Computed values

transition-state theory with Eckart tunneling on r2SCAN-D4//ωB97X-D3(BJ) run on gas-phase ligand-exchange reaction BBr3 + BCl3 → BBr2Cl + BBrCl2 (remark: not checked against measurements) finished: log10 of the bimolecular rate constant in cm³/(molecule·s) at 100 °C (high-pressure limit) = -23.4, log10 of the bimolecular rate constant in cm³/(molecule·s) at 200 °C (high-pressure limit) = -21.5, log10 of the bimolecular rate constant in cm³/(molecule·s) at 300 °C (high-pressure limit) = -20.3, log10 of the bimolecular rate constant in cm³/(molecule·s) at 400 °C (high-pressure limit) = -19.4
transition-state theory with Eckart tunneling on PBE0-D3(BJ)//ωB97X-D3(BJ) run on bimolecular oxidative-addition reaction between Pt(CH2CHCH2)2(g) and HBr(g) producing PtH(CH2CHCH2)2Br(g) (remark: the same calculation in ωB97M-V missed its lab check on rates; may be far slower at low pressure) finished: log10 of the bimolecular rate constant in cm³/(molecule·s) at 100 °C (high-pressure limit) = -19.5, log10 of the bimolecular rate constant in cm³/(molecule·s) at 200 °C (high-pressure limit) = -18.1, log10 of the bimolecular rate constant in cm³/(molecule·s) at 300 °C (high-pressure limit) = -17.2, log10 of the bimolecular rate constant in cm³/(molecule·s) at 400 °C (high-pressure limit) = -16.5
transition-state theory with Eckart tunneling on PW6B95-D3(BJ)//ωB97X-D3(BJ) run on gas-phase ligand-exchange reaction SiBr4 + SiH2Cl2 → SiHBr3 + SiHBrCl2 (remark: not checked against measurements) finished: log10 of the bimolecular rate constant in cm³/(molecule·s) at 100 °C (high-pressure limit) = -38.2, log10 of the bimolecular rate constant in cm³/(molecule·s) at 200 °C (high-pressure limit) = -33.3, log10 of the bimolecular rate constant in cm³/(molecule·s) at 300 °C (high-pressure limit) = -30.1, log10 of the bimolecular rate constant in cm³/(molecule·s) at 400 °C (high-pressure limit) = -27.8
transition-state theory with Eckart tunneling on PW6B95-D3(BJ)//ωB97X-D3(BJ) run on the gas-phase protolysis Ti(CH3)Cl3 + N2H4 → Ti(NH2NH)(CH3)Cl2 + HCl (remark: the same calculation in ωB97M-V missed its lab check on rates) finished: log10 of the bimolecular rate constant in cm³/(molecule·s) at 100 °C (high-pressure limit) = -16.1, log10 of the bimolecular rate constant in cm³/(molecule·s) at 200 °C (high-pressure limit) = -15.8, log10 of the bimolecular rate constant in cm³/(molecule·s) at 300 °C (high-pressure limit) = -15.5, log10 of the bimolecular rate constant in cm³/(molecule·s) at 400 °C (high-pressure limit) = -15.3
transition-state theory with Eckart tunneling on PBE0-D3(BJ)//ωB97X-D3(BJ) run on H + W(CH3)6 → H2 + W(CH2)(CH3)5 (abstraction, gas phase) (remark: not checked against measurements) finished: log10 of the bimolecular rate constant in cm³/(molecule·s) at 100 °C (high-pressure limit) = -11.8, log10 of the bimolecular rate constant in cm³/(molecule·s) at 200 °C (high-pressure limit) = -11.5, log10 of the bimolecular rate constant in cm³/(molecule·s) at 300 °C (high-pressure limit) = -11.3, log10 of the bimolecular rate constant in cm³/(molecule·s) at 400 °C (high-pressure limit) = -11.1
transition-state theory with Eckart tunneling on PBE0-D3(BJ)//ωB97X-D3(BJ) run on the gas-phase ligand exchange MoO2(acac)2 + AlCl3 → MoO2(acac)Cl + Al(acac)Cl2, acac: acetylacetonate (remark: not checked against measurements; in ωB97M-V at 300 °C it's limited by collisions, so only an upper bound; part of the path wasn't followed, so the barrier may be higher; overstated, as the saddle lies below the reactants) finished: log10 of the bimolecular rate constant in cm³/(molecule·s) at 100 °C (high-pressure limit) = -9.6, log10 of the bimolecular rate constant in cm³/(molecule·s) at 200 °C (high-pressure limit) = -9.6, log10 of the bimolecular rate constant in cm³/(molecule·s) at 300 °C (high-pressure limit) = -9.6, log10 of the bimolecular rate constant in cm³/(molecule·s) at 400 °C (high-pressure limit) = -9.6
transition-state theory with Eckart tunneling on PBE0-D3(BJ)//ωB97X-D3(BJ) run on ligand-exchange reaction SiH2(OCH3)2 + SiH4 → SiH3OCH3 + SiH3OCH3 in the gas phase (remark: not checked against measurements; part of the path wasn't followed, so the barrier may be higher) finished: log10 of the bimolecular rate constant in cm³/(molecule·s) at 100 °C (high-pressure limit) = -27.4, log10 of the bimolecular rate constant in cm³/(molecule·s) at 200 °C (high-pressure limit) = -24.5, log10 of the bimolecular rate constant in cm³/(molecule·s) at 300 °C (high-pressure limit) = -22.5, log10 of the bimolecular rate constant in cm³/(molecule·s) at 400 °C (high-pressure limit) = -21.1
transition-state theory with Eckart tunneling on ωB97M-V//ωB97X-D3(BJ) run on gas-phase abstraction Mo((CH3)3CN)2Cl2 + SiCl3 → Mo((CH3)3CN)2Cl + SiCl4 (remark: not checked against measurements; overstated, as the saddle lies below the reactants) finished: log10 of the bimolecular rate constant in cm³/(molecule·s) at 100 °C (high-pressure limit) = -16.4, log10 of the bimolecular rate constant in cm³/(molecule·s) at 200 °C (high-pressure limit) = -16.3, log10 of the bimolecular rate constant in cm³/(molecule·s) at 300 °C (high-pressure limit) = -16.2, log10 of the bimolecular rate constant in cm³/(molecule·s) at 400 °C (high-pressure limit) = -16.2
transition-state theory with Eckart tunneling on PW6B95-D3(BJ)//ωB97X-D3(BJ) run on gas-phase ligand exchange Pt(MeCp)Me3 + SiCl4 = Pt(MeCp)Me2Cl + SiCl3CH3 (remark: not checked against measurements; part of the path wasn't followed, so the barrier may be higher) finished: log10 of the bimolecular rate constant in cm³/(molecule·s) at 100 °C (high-pressure limit) = -38.4, log10 of the bimolecular rate constant in cm³/(molecule·s) at 200 °C (high-pressure limit) = -33.6, log10 of the bimolecular rate constant in cm³/(molecule·s) at 300 °C (high-pressure limit) = -30.4, log10 of the bimolecular rate constant in cm³/(molecule·s) at 400 °C (high-pressure limit) = -28.1
transition-state theory with Eckart tunneling on PBE0-D3(BJ)//ωB97X-D3(BJ) run on gas-phase ligand-exchange reaction GeH(CH2CH3)3 + Zn(C2H5)2 → Ge(CH2CH3)4 + ZnH(C2H5) (remark: not checked against measurements) finished: log10 of the bimolecular rate constant in cm³/(molecule·s) at 100 °C (high-pressure limit) = -35.0, log10 of the bimolecular rate constant in cm³/(molecule·s) at 200 °C (high-pressure limit) = -31.0, log10 of the bimolecular rate constant in cm³/(molecule·s) at 300 °C (high-pressure limit) = -28.4, log10 of the bimolecular rate constant in cm³/(molecule·s) at 400 °C (high-pressure limit) = -26.5
transition-state theory with Eckart tunneling on ωB97M-V//ωB97X-D3(BJ) run on gas-phase ligand-exchange reaction Ta(CH3)3Cl2 + GeH4 → TaH(CH3)3Cl + GeH3Cl (remark: not checked against measurements) finished: log10 of the bimolecular rate constant in cm³/(molecule·s) at 100 °C (high-pressure limit) = -32.5, log10 of the bimolecular rate constant in cm³/(molecule·s) at 200 °C (high-pressure limit) = -28.4, log10 of the bimolecular rate constant in cm³/(molecule·s) at 300 °C (high-pressure limit) = -25.7, log10 of the bimolecular rate constant in cm³/(molecule·s) at 400 °C (high-pressure limit) = -23.8
transition-state theory with Eckart tunneling on PBE0-D3(BJ)//ωB97X-D3(BJ) run on gas-phase abstraction Ru(cymene)(tmm) + F → Ru(cyclo[C(C(CH3)2)CHCHC(CH3)CHCH])(tmm) + HF, cymene: p-cymene, tmm: trimethylenemethane (remark: not checked against measurements; in ωB97M-V at 300 °C it's limited by collisions, so only an upper bound; overstated, as the saddle lies below the reactants) finished: log10 of the bimolecular rate constant in cm³/(molecule·s) at 100 °C (high-pressure limit) = -9.3, log10 of the bimolecular rate constant in cm³/(molecule·s) at 200 °C (high-pressure limit) = -9.2, log10 of the bimolecular rate constant in cm³/(molecule·s) at 300 °C (high-pressure limit) = -9.2, log10 of the bimolecular rate constant in cm³/(molecule·s) at 400 °C (high-pressure limit) = -9.2
transition-state theory with Eckart tunneling on PBE0-D3(BJ)//ωB97X-D3(BJ) run on the gas-phase reaction Hf(CH3)2Cp2 + cyclo[OSiH2OSiH2OSiH2OSiH2] → Hf(OSiH2OSiH2OSiH2OSiH2(cyclo[CHCHCHCHCH]))(CH3)2Cp, second reactant: a molecular model of a siloxane ring of four Si; surface modeled: silica (remark: not checked against measurements; another of the model's groups binds in the highest saddle, which may lie too low) finished: log10 of the bimolecular rate constant in cm³/(molecule·s) at 100 °C (high-pressure limit) = -38.0, log10 of the bimolecular rate constant in cm³/(molecule·s) at 200 °C (high-pressure limit) = -33.6, log10 of the bimolecular rate constant in cm³/(molecule·s) at 300 °C (high-pressure limit) = -30.6, log10 of the bimolecular rate constant in cm³/(molecule·s) at 400 °C (high-pressure limit) = -28.5
transition-state theory with Eckart tunneling on PBE0-D3(BJ)//ωB97X-D3(BJ) run on gas-phase ligand-exchange reaction RuCl4 + SiH(CH3)3 → RuHCl3 + SiCl(CH3)3 (remark: not checked against measurements; a ground state's spin is unsure) finished: log10 of the bimolecular rate constant in cm³/(molecule·s) at 100 °C (high-pressure limit) = -17.7, log10 of the bimolecular rate constant in cm³/(molecule·s) at 200 °C (high-pressure limit) = -17.0, log10 of the bimolecular rate constant in cm³/(molecule·s) at 300 °C (high-pressure limit) = -16.6, log10 of the bimolecular rate constant in cm³/(molecule·s) at 400 °C (high-pressure limit) = -16.3
transition-state theory with Eckart tunneling on ωB97M-V//ωB97X-D3(BJ) run on gas-phase oxidative addition Pt(CH3)2(cod) + SiH2Cl2 → Pt(SiH2Cl)(CH3)2(cod)Cl, cod: 1,5-cyclooctadiene (remark: this method missed its lab check on rates; part of the path wasn't followed, so the barrier may be higher; may be far slower at low pressure) finished: log10 of the bimolecular rate constant in cm³/(molecule·s) at 100 °C (high-pressure limit) = -28.0, log10 of the bimolecular rate constant in cm³/(molecule·s) at 200 °C (high-pressure limit) = -25.3, log10 of the bimolecular rate constant in cm³/(molecule·s) at 300 °C (high-pressure limit) = -23.5, log10 of the bimolecular rate constant in cm³/(molecule·s) at 400 °C (high-pressure limit) = -22.3
transition-state theory with Eckart tunneling on ωB97M-V//ωB97X-D3(BJ) run on gas-phase oxidative addition WCp2 + NH3 → WH(NH2)Cp2 (remark: this method missed its lab check on rates; needs a change of spin, so may be far slower; another path, which needs no crossing of spins, may set the rate; may be far slower at low pressure; strong spin-orbit coupling is left out) finished: log10 of the HPL rate coefficient (cm³ molecule⁻¹ s⁻¹) on the singlet PES at 100 °C = -19.5, log10 of the HPL rate coefficient (cm³ molecule⁻¹ s⁻¹) on the singlet PES at 200 °C = -18.3, log10 of the HPL rate coefficient (cm³ molecule⁻¹ s⁻¹) on the singlet PES at 300 °C = -17.4, log10 of the HPL rate coefficient (cm³ molecule⁻¹ s⁻¹) on the singlet PES at 400 °C = -16.8
transition-state theory with Eckart tunneling on PBE0-D3(BJ)//ωB97X-D3(BJ) run on the gas-phase reaction CH3CH2SH + SiCl(OSiH3)3 → HCl + Si(OSiH3)3(SCH2CH3), second reactant: a molecular model of a chloride; surface modeled: silica (remark: not checked against measurements) finished: log10 of the bimolecular rate constant in cm³/(molecule·s) at 100 °C (high-pressure limit) = -30.3, log10 of the bimolecular rate constant in cm³/(molecule·s) at 200 °C (high-pressure limit) = -27.4, log10 of the bimolecular rate constant in cm³/(molecule·s) at 300 °C (high-pressure limit) = -25.4, log10 of the bimolecular rate constant in cm³/(molecule·s) at 400 °C (high-pressure limit) = -24.0
transition-state theory with Eckart tunneling on PW6B95-D3(BJ)//ωB97X-D3(BJ) run on the gas-phase protolysis MoO2I2 + HN(CH3)2 → MoO2(N(CH3)2)I + HI (remark: the same calculation in ωB97M-V missed its lab check on rates) finished: log10 of the bimolecular rate constant in cm³/(molecule·s) at 100 °C (high-pressure limit) = -19.9, log10 of the bimolecular rate constant in cm³/(molecule·s) at 200 °C (high-pressure limit) = -18.7, log10 of the bimolecular rate constant in cm³/(molecule·s) at 300 °C (high-pressure limit) = -17.9, log10 of the bimolecular rate constant in cm³/(molecule·s) at 400 °C (high-pressure limit) = -17.4
transition-state theory with Eckart tunneling on PW6B95-D3(BJ)//ωB97X-D3(BJ) run on the gas-phase silylation MoO2I2 + SiH2Cl2 → MoO2(SiHCl2)I + HI (remark: not checked against measurements) finished: log10 of the bimolecular rate constant in cm³/(molecule·s) at 100 °C (high-pressure limit) = -36.2, log10 of the bimolecular rate constant in cm³/(molecule·s) at 200 °C (high-pressure limit) = -31.6, log10 of the bimolecular rate constant in cm³/(molecule·s) at 300 °C (high-pressure limit) = -28.7, log10 of the bimolecular rate constant in cm³/(molecule·s) at 400 °C (high-pressure limit) = -26.6
transition-state theory with Eckart tunneling on PW6B95-D3(BJ)//ωB97X-D3(BJ) run on protonolysis reaction SiF2I2(g) + HI(g) → SiFI3(g) + HF(g) (remark: the same calculation in ωB97M-V missed its lab check on rates) finished: log10 of the bimolecular rate constant in cm³/(molecule·s) at 100 °C (high-pressure limit) = -37.2, log10 of the bimolecular rate constant in cm³/(molecule·s) at 200 °C (high-pressure limit) = -32.3, log10 of the bimolecular rate constant in cm³/(molecule·s) at 300 °C (high-pressure limit) = -29.1, log10 of the bimolecular rate constant in cm³/(molecule·s) at 400 °C (high-pressure limit) = -26.8
transition-state theory with Eckart tunneling on ωB97M-V//ωB97X-D3(BJ) run on gas-phase protolysis Ni(CH2CHCH2)Cp + HN(CH3)2 → Ni(N(CH3)2)Cp + CH3CHCH2 (remark: this method missed its lab check on rates; needs a change of spin, so may be far slower) finished: log10 of the high-pressure-limit rate constant (cm³ molecule⁻¹ s⁻¹) for the triplet pathway at 100 °C = -25.4, log10 of the high-pressure-limit rate constant (cm³ molecule⁻¹ s⁻¹) for the triplet pathway at 200 °C = -23.0, log10 of the high-pressure-limit rate constant (cm³ molecule⁻¹ s⁻¹) for the triplet pathway at 300 °C = -21.3, log10 of the high-pressure-limit rate constant (cm³ molecule⁻¹ s⁻¹) for the triplet pathway at 400 °C = -20.1
transition-state theory with Eckart tunneling on r2SCAN-D4//ωB97X-D3(BJ) run on gas-phase ligand-exchange reaction ReF6 + AlH3 → ReHF5 + AlH2F (remark: not checked against measurements; overstated, as the saddle lies below the reactants; strong spin-orbit coupling is left out) finished: log10 of the bimolecular rate constant in cm³/(molecule·s) at 100 °C (high-pressure limit) = -11.5, log10 of the bimolecular rate constant in cm³/(molecule·s) at 200 °C (high-pressure limit) = -11.9, log10 of the bimolecular rate constant in cm³/(molecule·s) at 300 °C (high-pressure limit) = -12.1, log10 of the bimolecular rate constant in cm³/(molecule·s) at 400 °C (high-pressure limit) = -12.2
transition-state theory with Eckart tunneling on r2SCAN-D4//ωB97X-D3(BJ) run on the gas-phase oxidative addition RhCl(CO) + HF → RhHClF(CO) (remark: the same calculation in ωB97M-V missed its lab check on rates; needs a change of spin, so may be far slower; another path, which needs no crossing of spins, may set the rate; may be far slower at low pressure) finished: log10 of the HPL rate coefficient (cm³ molecule⁻¹ s⁻¹) on the singlet PES at 100 °C = -13.2, log10 of the HPL rate coefficient (cm³ molecule⁻¹ s⁻¹) on the singlet PES at 200 °C = -13.0, log10 of the HPL rate coefficient (cm³ molecule⁻¹ s⁻¹) on the singlet PES at 300 °C = -12.9, log10 of the HPL rate coefficient (cm³ molecule⁻¹ s⁻¹) on the singlet PES at 400 °C = -12.7
transition-state theory with Eckart tunneling on PBE0-D3(BJ)//ωB97X-D3(BJ) run on protonolysis reaction TiF4(g) + HBr(g) → TiBrF3(g) + HF(g) (remark: the same calculation in ωB97M-V missed its lab check on rates) finished: log10 of the bimolecular rate constant in cm³/(molecule·s) at 100 °C (high-pressure limit) = -19.3, log10 of the bimolecular rate constant in cm³/(molecule·s) at 200 °C (high-pressure limit) = -17.9, log10 of the bimolecular rate constant in cm³/(molecule·s) at 300 °C (high-pressure limit) = -16.9, log10 of the bimolecular rate constant in cm³/(molecule·s) at 400 °C (high-pressure limit) = -16.2
transition-state theory with Eckart tunneling on r2SCAN-D4//ωB97X-D3(BJ) run on gas-phase protolysis SiH(N(CH3)2)3 + HCl → SiCl(N(CH3)2)3 + H2 (remark: the same calculation in ωB97M-V missed its lab check on rates) finished: log10 of the bimolecular rate constant in cm³/(molecule·s) at 100 °C (high-pressure limit) = -27.0, log10 of the bimolecular rate constant in cm³/(molecule·s) at 200 °C (high-pressure limit) = -24.0, log10 of the bimolecular rate constant in cm³/(molecule·s) at 300 °C (high-pressure limit) = -22.1, log10 of the bimolecular rate constant in cm³/(molecule·s) at 400 °C (high-pressure limit) = -20.7
transition-state theory with Eckart tunneling on r2SCAN-D4//ωB97X-D3(BJ) run on gas-phase protolytic ligand exchange between In(CH3)3 and CH3CH(CH3)OH forming In(CH3CH(CH3)O)(CH3)2 and CH4 (remark: the same calculation in ωB97M-V missed its lab check on rates) finished: log10 of the bimolecular rate constant in cm³/(molecule·s) at 100 °C (high-pressure limit) = -17.0, log10 of the bimolecular rate constant in cm³/(molecule·s) at 200 °C (high-pressure limit) = -16.8, log10 of the bimolecular rate constant in cm³/(molecule·s) at 300 °C (high-pressure limit) = -16.6, log10 of the bimolecular rate constant in cm³/(molecule·s) at 400 °C (high-pressure limit) = -16.4
transition-state theory with Eckart tunneling on PW6B95-D3(BJ)//ωB97X-D3(BJ) run on the gas-phase abstraction Ir(EtCp)(CO)2 + O → Ir(cyclo[C(CH2CH2)CHCHCHCH])(CO)2 + OH (remark: not checked against measurements) finished: log10 of the bimolecular rate constant in cm³/(molecule·s) at 100 °C (high-pressure limit) = -9.8, log10 of the bimolecular rate constant in cm³/(molecule·s) at 200 °C (high-pressure limit) = -10.3, log10 of the bimolecular rate constant in cm³/(molecule·s) at 300 °C (high-pressure limit) = -10.7, log10 of the bimolecular rate constant in cm³/(molecule·s) at 400 °C (high-pressure limit) = -10.9
transition-state theory with Eckart tunneling on PBE0-D3(BJ)//ωB97X-D3(BJ) run on gas-phase abstraction Pt(CH3)2(cod) + O → Pt(cyclo[CH2CH2CHCHCH2CHCHCH])(CH3)2 + OH, cod: 1,5-cyclooctadiene (remark: not checked against measurements; overstated, as the saddle lies below the reactants) finished: log10 of the bimolecular rate constant in cm³/(molecule·s) at 100 °C (high-pressure limit) = -9.3, log10 of the bimolecular rate constant in cm³/(molecule·s) at 200 °C (high-pressure limit) = -9.2, log10 of the bimolecular rate constant in cm³/(molecule·s) at 300 °C (high-pressure limit) = -9.3, log10 of the bimolecular rate constant in cm³/(molecule·s) at 400 °C (high-pressure limit) = -9.4
transition-state theory with Eckart tunneling on r2SCAN-D4//ωB97X-D3(BJ) run on gas-phase abstraction from WOF4 by GeH3 to form WOF3 and GeH3F (remark: not checked against measurements; strong spin-orbit coupling is left out) finished: log10 of the bimolecular rate constant in cm³/(molecule·s) at 100 °C (high-pressure limit) = -13.8, log10 of the bimolecular rate constant in cm³/(molecule·s) at 200 °C (high-pressure limit) = -13.5, log10 of the bimolecular rate constant in cm³/(molecule·s) at 300 °C (high-pressure limit) = -13.3, log10 of the bimolecular rate constant in cm³/(molecule·s) at 400 °C (high-pressure limit) = -13.2
transition-state theory with Eckart tunneling on ωB97M-V//ωB97X-D3(BJ) run on gas-phase ligand exchange TiH(CH3)Cp2 + SiH4 → TiH2Cp2 + SiH3CH3 (remark: not checked against measurements) finished: log10 of the bimolecular rate constant in cm³/(molecule·s) at 100 °C (high-pressure limit) = -25.5, log10 of the bimolecular rate constant in cm³/(molecule·s) at 200 °C (high-pressure limit) = -23.3, log10 of the bimolecular rate constant in cm³/(molecule·s) at 300 °C (high-pressure limit) = -21.9, log10 of the bimolecular rate constant in cm³/(molecule·s) at 400 °C (high-pressure limit) = -20.8
transition-state theory with Eckart tunneling on ωB97M-V//ωB97X-D3(BJ) run on gas-phase ligand exchange MoHCp(CO)3 + Al(CH3)3 → Mo(CH3)Cp(CO)3 + AlH(CH3)2 (remark: not checked against measurements) finished: log10 of the bimolecular rate constant in cm³/(molecule·s) at 100 °C (high-pressure limit) = -40.1, log10 of the bimolecular rate constant in cm³/(molecule·s) at 200 °C (high-pressure limit) = -34.9, log10 of the bimolecular rate constant in cm³/(molecule·s) at 300 °C (high-pressure limit) = -31.4, log10 of the bimolecular rate constant in cm³/(molecule·s) at 400 °C (high-pressure limit) = -29.0
transition-state theory with Eckart tunneling on CCSD(T)//ωB97X-D3(BJ) run on the gas-phase protolysis AlH(CH3)2 + CH3CH(CH3)OH → AlH(CH3CH(CH3)O)(CH3) + CH4 (remark: the same calculation in ωB97M-V missed its lab check on rates; overstated, as the saddle lies below the reactants) finished: log10 of the bimolecular rate constant in cm³/(molecule·s) at 100 °C (high-pressure limit) = -12.9, log10 of the bimolecular rate constant in cm³/(molecule·s) at 200 °C (high-pressure limit) = -13.4, log10 of the bimolecular rate constant in cm³/(molecule·s) at 300 °C (high-pressure limit) = -13.7, log10 of the bimolecular rate constant in cm³/(molecule·s) at 400 °C (high-pressure limit) = -13.9